Simulation summary

HSE06 + spin-orbit coupling run on tetragonal Ba₂SrBN₃ in P4/mmm finished: intrinsic conductivity normalised by the relaxation time τ at 900 K = 0.00015 ×10¹⁸ per Ω m s
HSE06 + spin-orbit coupling run on tetragonal Cd₅TeS₄ in I4̄m2 finished: conductivity-to-relaxation-time ratio (undoped, a direction, 600 K) = 3.6e-05 ×10¹⁸ per Ω m s, undoped electrical conductivity over relaxation time along the c axis at 600 K = 2.7e-05 ×10¹⁸ per Ω m s
r²SCAN + spin-orbit coupling run on orthorhombic NbO₂I in Pnma (remark: The undoped crystal's own electrons and holes change the coefficient by 10 μV/K or more up to 10¹⁸ per cm³ at 900 K, and the second set's often at heavier doping and lower temperature too. Those values hang on the gap, and on giving electrons and holes the same relaxation time. r2SCAN usually makes a gap too narrow. HSE06 gives these bands a gap of 1.67 eV) finished: conductivity-to-relaxation-time ratio (undoped, a direction, 900 K) = 0.0014 ×10¹⁸ per Ω m s, undoped electrical conductivity over relaxation time along the c axis at 600 K = 0.00035 ×10¹⁸ per Ω m s, undoped electrical conductivity over relaxation time along the c axis at 900 K = 0.026 ×10¹⁸ per Ω m s
HSE06 + spin-orbit coupling run on monoclinic AlAsS₃ in C2/m finished: intrinsic conductivity normalised by the relaxation time τ at 900 K = 0.00010 ×10¹⁸ per Ω m s
HSE06 + spin-orbit coupling run on orthorhombic GeSbS in Pnna finished: conductivity-to-relaxation-time ratio (undoped, a direction, 900 K) = 4.7e-05 ×10¹⁸ per Ω m s, undoped conductivity σ along lattice vector b divided by scattering time τ at 900 K = 6.1e-05 ×10¹⁸ per Ω m s, undoped electrical conductivity over relaxation time along the c axis at 900 K = 6.3e-05 ×10¹⁸ per Ω m s
r²SCAN + spin-orbit coupling run on orthorhombic BiInO₃ (bismuth indate) in Pcca finished: conductivity-to-relaxation-time ratio (undoped, a direction, 900 K) = 0.00027 ×10¹⁸ per Ω m s, undoped conductivity σ along lattice vector b divided by scattering time τ at 900 K = 0.00020 ×10¹⁸ per Ω m s, undoped electrical conductivity over relaxation time along the c axis at 900 K = 0.00020 ×10¹⁸ per Ω m s
HSE06 + spin-orbit coupling run on orthorhombic BaCuScSe₃ in Cmcm finished: intrinsic conductivity normalised by the relaxation time τ at 600 K = 5.6e-06 ×10¹⁸ per Ω m s
HSE06 + spin-orbit coupling run on Rb2As3 in Fmmm finished: conductivity-to-relaxation-time ratio (undoped, a direction, 600 K) = 0.00067 ×10¹⁸ per Ω m s, conductivity-to-relaxation-time ratio (undoped, a direction, 900 K) = 0.026 ×10¹⁸ per Ω m s, undoped conductivity σ along lattice vector b divided by scattering time τ at 600 K = 0.0011 ×10¹⁸ per Ω m s, undoped conductivity σ along lattice vector b divided by scattering time τ at 900 K = 0.039 ×10¹⁸ per Ω m s, undoped electrical conductivity over relaxation time along the c axis at 600 K = 0.00044 ×10¹⁸ per Ω m s, undoped electrical conductivity over relaxation time along the c axis at 900 K = 0.015 ×10¹⁸ per Ω m s
r²SCAN + spin-orbit coupling run on Ba2MgBiSb in Cmc21 (remark: The undoped crystal's own electrons and holes change the coefficient by 10 μV/K or more up to 10¹⁸ per cm³ at 900 K, and the second set's often at heavier doping and lower temperature too. Those values hang on the gap, and on giving electrons and holes the same relaxation time. r2SCAN usually makes a gap too narrow. HSE06 gives these bands a gap of 0.82 eV) finished: intrinsic conductivity normalised by the relaxation time τ at room temperature = 1.1e-06 ×10¹⁸ per Ω m s
r²SCAN + spin-orbit coupling run on Cu3Ta7O19 in P63/m (remark: The undoped crystal's own electrons and holes change the coefficient by 10 μV/K or more up to 10¹⁸ per cm³ at 900 K, and the second set's often at heavier doping and lower temperature too. Those values hang on the gap, and on giving electrons and holes the same relaxation time. r2SCAN usually makes a gap too narrow. In the DFT code and without spin-orbit coupling, HSE06 gives these bands a gap of 2.45 eV) finished: conductivity-to-relaxation-time ratio (undoped, a direction, 600 K) = 2e-05 ×10¹⁸ per Ω m s, undoped electrical conductivity over relaxation time along the c axis at 600 K = 4e-05 ×10¹⁸ per Ω m s, undoped electrical conductivity over relaxation time along the c axis at 900 K = 0.0051 ×10¹⁸ per Ω m s
HSE06 + spin-orbit coupling run on monoclinic Ag₂CdSnS₄ in Pm finished: σ/τ (undoped, best-conducting axis, 300 K) = 0.00057 ×10¹⁸ per Ω m s, σ/τ (undoped, best-conducting axis, 600 K) = 0.092 ×10¹⁸ per Ω m s, σ/τ (undoped, best-conducting axis, 900 K) = 0.65 ×10¹⁸ per Ω m s, undoped electrical conductivity normalised by relaxation time τ (second principal axis, 300 K) = 0.00033 ×10¹⁸ per Ω m s, undoped electrical conductivity normalised by relaxation time τ (second principal axis, 600 K) = 0.055 ×10¹⁸ per Ω m s, undoped electrical conductivity normalised by relaxation time τ (second principal axis, 900 K) = 0.36 ×10¹⁸ per Ω m s
HSE06 + spin-orbit coupling run on monoclinic BiAsSe₃ in P2₁/m finished: intrinsic conductivity normalised by the relaxation time τ at room temperature = 5.6e-06 ×10¹⁸ per Ω m s
r²SCAN + spin-orbit coupling run on perovskite BaZrS3 in Pnma (remark: The undoped crystal's own electrons and holes change the coefficient by 10 μV/K or more up to 10¹⁸ per cm³ at 900 K, and the second set's often at heavier doping and lower temperature too. Those values hang on the gap, and on giving electrons and holes the same relaxation time. r2SCAN usually makes a gap too narrow. HSE06 gives these bands a gap of 1.75 eV) finished: conductivity-to-relaxation-time ratio (undoped, a direction, 600 K) = 3.2e-05 ×10¹⁸ per Ω m s, undoped conductivity σ along lattice vector b divided by scattering time τ at 600 K = 5e-05 ×10¹⁸ per Ω m s, undoped electrical conductivity over relaxation time along the c axis at 600 K = 2.9e-05 ×10¹⁸ per Ω m s
HSE06 + spin-orbit coupling run on Rb2PtI6 in Fm-3m finished: intrinsic conductivity normalised by the relaxation time τ at 600 K = 0.0014 ×10¹⁸ per Ω m s, intrinsic conductivity normalised by the relaxation time τ at 900 K = 0.051 ×10¹⁸ per Ω m s
r²SCAN + spin-orbit coupling run on As2Se3 in P-1 finished: σ/τ (undoped, best-conducting axis, 600 K) = 1.3e-05 ×10¹⁸ per Ω m s, undoped electrical conductivity normalised by relaxation time τ (second principal axis, 600 K) = 6.5e-06 ×10¹⁸ per Ω m s, lowest principal conductivity over scattering time at 600 K without doping = 3.6e-06 ×10¹⁸ per Ω m s
HSE06 + spin-orbit coupling run on trigonal HgGeSe in P3m1 finished: conductivity-to-relaxation-time ratio (undoped, a direction, 300 K) = 0.051 ×10¹⁸ per Ω m s, conductivity-to-relaxation-time ratio (undoped, a direction, 600 K) = 0.92 ×10¹⁸ per Ω m s, undoped electrical conductivity over relaxation time along the c axis at room temperature = 0.12 ×10¹⁸ per Ω m s
r²SCAN + spin-orbit coupling run on monoclinic In₂Sn₃S₇ in P2₁/m (remark: The undoped crystal's own electrons and holes change the coefficient by 10 μV/K or more up to 10¹⁸ per cm³ at 600 K and up to 10¹⁹ at 900 K, and the second set's often at heavier doping and lower temperature too. Those values hang on the gap, and on giving electrons and holes the same relaxation time. r2SCAN usually makes a gap too narrow. HSE06 gives these bands a gap of 1.02 eV) finished: lowest principal conductivity over scattering time at room temperature without doping = 3.8e-06 ×10¹⁸ per Ω m s
HSE06 + spin-orbit coupling run on LaSe2 in P21/c finished: intrinsic conductivity normalised by the relaxation time τ at room temperature = 9e-06 ×10¹⁸ per Ω m s
r²SCAN + spin-orbit coupling run on orthorhombic lanthanum disulfide (remark: The undoped crystal's own electrons and holes change the coefficient by 10 μV/K or more up to 10¹⁸ per cm³ at 900 K, and the second set's often at heavier doping and lower temperature too. Those values hang on the gap, and on giving electrons and holes the same relaxation time. r2SCAN usually makes a gap too narrow. HSE06 gives these bands a gap of 1.30 eV) finished: undoped conductivity σ along lattice vector b divided by scattering time τ at 900 K = 0.016 ×10¹⁸ per Ω m s
HSE06 + spin-orbit coupling run on monoclinic Sc₄OsCl₄ in C2/c finished: undoped electrical conductivity normalised by relaxation time τ (second principal axis, 600 K) = 1.5e-05 ×10¹⁸ per Ω m s
HSE06 + spin-orbit coupling run on BaLaAuSe2S in Cmcm finished: conductivity-to-relaxation-time ratio (undoped, a direction, 900 K) = 1.8e-05 ×10¹⁸ per Ω m s, undoped conductivity σ along lattice vector b divided by scattering time τ at 900 K = 9.8e-06 ×10¹⁸ per Ω m s, undoped electrical conductivity over relaxation time along the c axis at 900 K = 6.7e-06 ×10¹⁸ per Ω m s
r²SCAN + spin-orbit coupling run on monoclinic Sr₂AgSbO₆ in P2₁/c (remark: The undoped crystal's own electrons and holes change the coefficient by 10 μV/K or more up to 10¹⁸ per cm³ at 900 K, and the second set's often at heavier doping and lower temperature too. Those values hang on the gap, and on giving electrons and holes the same relaxation time. r2SCAN usually makes a gap too narrow) finished: lowest principal conductivity over scattering time at 900 K without doping = 0.00042 ×10¹⁸ per Ω m s
HSE06 + spin-orbit coupling run on orthorhombic Y₂CuInS₄ in Cmcm finished: intrinsic conductivity normalised by the relaxation time τ at 600 K = 9.3e-06 ×10¹⁸ per Ω m s
HSE06 + spin-orbit coupling run on tetragonal CuInSe₂ (copper indium diselenide) in P4̄m2 finished: conductivity-to-relaxation-time ratio (undoped, a direction, 600 K) = 0.0077 ×10¹⁸ per Ω m s, conductivity-to-relaxation-time ratio (undoped, a direction, 900 K) = 0.11 ×10¹⁸ per Ω m s, undoped electrical conductivity over relaxation time along the c axis at 600 K = 0.0081 ×10¹⁸ per Ω m s, undoped electrical conductivity over relaxation time along the c axis at 900 K = 0.12 ×10¹⁸ per Ω m s